| compound | symmetry | theory | mean bond length at the Ge site for 10-fold coordination [Å] | mean bond length at the Si site for 10-fold coordination [Å] |
|---|---|---|---|---|
| TiMo2Si2Ge4 | C2 | r2SCAN | 2.706 | 2.699 |